Computed values

Task: estimate the PBEsol result for FePt2 intermetallic [I4/mmm].
Answer: SCF anisotropy field μ₀H_a at the PBEsol level 27.8 T, magnetic hardness κ (SCF, PBEsol) 3.73, (BH)_max upper bound (PBEsol, self-consistent) 198 kJ/m³ and magnetic polarization (J = μ_0M) from PBEsol 1.00 T